compound & system & functional & remark & result \\
\hline
Si(100)-(2×1) surface with every surface dimer terminated by one H per atom & etch step H2O2(g) → H2O (near the surface, with no covalent bond to it) + O (on the site's own Si and its neighbour Si), with the surface's Si-Si (the named bond) parted (the first reaction of H2O2 near the Si-Si dimer bond of (*O)(*Si)(*SiH)SiH; O inserted in one of its back bonds), 1.18 nm² surface cell & transition-state theory on HSE06-D3(BJ)//r2SCAN+rVV10 with a ωB97M-V cluster correction & r2SCAN+rVV10 missed its lab check on barriers; another bond may react more easily & log10 of the gas-surface reaction rate per open site in s⁻¹ at 1 Torr and 25 °C, gas phase as the initial state -12.0; log10 of the gas-surface reaction rate per open site in s⁻¹ at 1 Torr and 250 °C, gas phase as the initial state -5.9; log10 of the gas-surface reaction rate per open site in s⁻¹ at 1 Torr and 600 °C, gas phase as the initial state -2.4; lg(k/s⁻¹) at 25 °C, reactant already adsorbed -6.5; lg(k/s⁻¹) at 250 °C, reactant already adsorbed 1.5; lg(k/s⁻¹) at 600 °C, reactant already adsorbed 5.8 \\
amorphous SiO$_2$ (4.1 OH/nm²) & etch step (*O)SiF3 + HCl(g) → *OH + SiClF3(g) (HCl breaking the last Si-O back bond; once the site has reacted with 1 HF), reactant-state bonds at one Si centre: r(Si–F) = 1.56/1.57/1.57 Å, r(Si–O) = 1.59 Å, cell area = 1.45 nm² & transition-state theory on HSE06-D3(BJ)//r2SCAN+rVV10 & r2SCAN+rVV10 missed its lab check on barriers; one patch of a glass that a learned potential made; one site of one small amorphous model; the surface is metastable, as it has a lower form & log10 of the gas-surface reaction rate per open site in s⁻¹ at 1 Torr and 25 °C, gas phase as the initial state -15.8; log10 of the gas-surface reaction rate per open site in s⁻¹ at 1 Torr and 250 °C, gas phase as the initial state -8.2; log10 of the gas-surface reaction rate per open site in s⁻¹ at 1 Torr and 600 °C, gas phase as the initial state -4.0; lg(k/s⁻¹) at 25 °C, reactant already adsorbed -10.9; lg(k/s⁻¹) at 250 °C, reactant already adsorbed -1.1; lg(k/s⁻¹) at 600 °C, reactant already adsorbed 4.0 \\
Si0.5Ge0.5(100)-(2×1), with one F on each dimer atom & etch step (*Ge)(*GeF)(*Si)SiF + HF(g) → (*Ge)(*Si)SiF2 + *GeHF (HF breaking the Si-Ge dimer bond), at a site where one Si atom starts bonded to F at 1.59, Si at 2.36, Ge at 2.39, Ge at 2.47 Å, 1.22 nm² cell & transition-state theory on rev-vdW-DF2//r2SCAN+rVV10 & r2SCAN+rVV10 missed its lab check on barriers; one random arrangement of the alloy & log10 of the gas-surface reaction rate per open site in s⁻¹ at 1 Torr and 25 °C, gas phase as the initial state -10.6; log10 of the gas-surface reaction rate per open site in s⁻¹ at 1 Torr and 250 °C, gas phase as the initial state -4.7; log10 of the gas-surface reaction rate per open site in s⁻¹ at 1 Torr and 600 °C, gas phase as the initial state -1.5; lg(k/s⁻¹) at 25 °C, reactant already adsorbed -6.5; lg(k/s⁻¹) at 250 °C, reactant already adsorbed 1.8; lg(k/s⁻¹) at 600 °C, reactant already adsorbed 6.2 \\
β-Si3N4(0001) with 6.0 NH2 and 6.0 NH per nm² & etch step (*N)2(*NH)Si(NH2) + HF(g) → (*N)(*NH)SiF(NH2) + *NH (HF breaking the Si-N back bond (to *N)), 1.50 nm² cell & transition-state theory on RPBE//r2SCAN+rVV10 & r2SCAN+rVV10 missed its lab check on barriers; a higher saddle may lie on the way & log10 of the gas-surface reaction rate per open site in s⁻¹ at 1 Torr and 250 °C, gas phase as the initial state -15.5; log10 of the gas-surface reaction rate per open site in s⁻¹ at 1 Torr and 600 °C, gas phase as the initial state -8.3; lg(k/s⁻¹) at 25 °C, reactant already adsorbed -26.7; lg(k/s⁻¹) at 250 °C, reactant already adsorbed -9.9; lg(k/s⁻¹) at 600 °C, reactant already adsorbed -0.9 \\
clean Si(001)-(2×1) surface & reaction SiH4(g) → SiH3* + H* (dissociative adsorption; SiH3 goes to the C atom and H to the Si atom) at the two atoms of one dimer (bare Si and bare C), 2.36 nm² surface cell & transition-state theory on r2SCAN+rVV10 & this method missed its lab check on barriers & common logarithm of the barrier-crossing frequency per free site, in s⁻¹, from the gas at 1 Torr and 400 °C 3.8; common logarithm of the barrier-crossing frequency per free site, in s⁻¹, from the gas at 1 Torr and 600 °C 3.6; common logarithm of the barrier-crossing frequency per free site, in s⁻¹, from the gas at 1 Torr and 800 °C 3.5; common logarithm of the barrier-crossing frequency per free site, in s⁻¹, from the gas at 1 Torr and 1000 °C 3.4; common logarithm of the rate constant in s⁻¹ for the adsorbed reactant to cross the barrier at 400 °C 11.0; common logarithm of the rate constant in s⁻¹ for the adsorbed reactant to cross the barrier at 600 °C 11.2 \\
(111)-oriented germanium in which every top surface atom carries one H atom & etch step (*Ge)3GeH + HCl(g) → (*Ge)2GeHCl + *GeH (HCl breaking the Ge-Ge back bond), 1.25 nm² surface cell & transition-state theory on rev-vdW-DF2//r2SCAN+rVV10 & r2SCAN+rVV10 missed its lab check on barriers & log10 of the elementary-step rate per free surface site in s⁻¹ from the gas at p = 1 Torr and T = 25 °C -21.5; log10 of the elementary-step rate per free surface site in s⁻¹ from the gas at p = 1 Torr and T = 250 °C -10.9; log10 of the elementary-step rate per free surface site in s⁻¹ from the gas at p = 1 Torr and T = 600 °C -5.1; log10 of the rate constant in s⁻¹ for passage from the adsorbed state through the TS at 25 °C -14.9 \\
hydroxylated m-ZrO$_2$($\bar{1}$11) with 4.5 bridging OH groups per nm² & reaction O-Zr(NMe2)3* + O3 → O-Zr(NMe2)2(NMeCH2-OOOH)* (oxidant's insertion; following O-H* + Zr(NMe2)4 → O-Zr(NMe2)3* + HNMe2; the grafted Zr is bonded to two O of the surface), 1.33 nm² surface cell & transition-state theory on ωB97M-V//r2SCAN+rVV10 & not checked against measurements; a higher saddle may lie on the way; a lower path may exist; one determinant describes ozone poorly & common logarithm of the barrier-crossing frequency per free site, in s⁻¹, from the gas at 1 Torr and 300 °C 1.6; common logarithm of the barrier-crossing frequency per free site, in s⁻¹, from the gas at 1 Torr and 400 °C 1.8 \\
fluorinated α-Al$_2$O$_3$(0001) with 15.3 F/nm² & ligand transfer F* + CCl4 → Cl* + CFCl3, which hands Cl to a top Al atom (originally bonded to 3 O and 3 F), 1.37 nm² surface cell & transition-state theory on r2SCAN+rVV10 & this method missed its lab check on barriers; a lower path may exist; a surface atom is also pulled from its site; the products lie above the transition state & log10 of the gas-surface reaction rate per open site in s⁻¹ at 1 Torr and 150 °C, gas phase as the initial state -27.5; log10 of the gas-surface reaction rate per open site in s⁻¹ at 1 Torr and 250 °C, gas phase as the initial state -21.6; log10 of the gas-surface reaction rate per open site in s⁻¹ at 1 Torr and 350 °C, gas phase as the initial state -17.6; lg(k/s⁻¹) at 150 °C, reactant already adsorbed -19.8; lg(k/s⁻¹) at 250 °C, reactant already adsorbed -13.4; lg(k/s⁻¹) at 350 °C, reactant already adsorbed -9.1 \\